Simulation summary

dried a-SiO2 with strained, exposed Si sites and 1.4 free OH/nm², reaction HfCl4 → HfCl3* + Cl* at a full inhibitor layer of aniline (bound by aniline → C6H6N* + H*; 1.4 per nm²), 1.45 nm² cell, gas at 10 Pa / transition-state theory on optB88-vdW//r2SCAN+rVV10 (remark: not checked against measurements; an unconfirmed saddle; one patch of a glass that a learned potential made; the product can fall back, so it assumes a further step that takes 1 s; the slab has a lower form; with estimated vibrations) / log10 of the net rate per site in s⁻¹, ignoring competing reactions (150 °C): -6.2 / log10 of the net rate per site in s⁻¹, ignoring competing reactions (250 °C): -7.1 / log10 of the net rate per site in s⁻¹, ignoring competing reactions (350 °C): -8.0